[optB88-vdW] Cd2Zn2SSe3 (Amm2), Hg dopant on a Cd site, 1 in 8: calculated widest gap in the density of states around E_F = 0.605 eV, calculated E_gap (HOMO-LUMO) = 0.605 eV
[DFT-HSE06] NaReF6(001) slab (Fm-3m), 12.6 Å film: ionization potential (IP) = 7.56 eV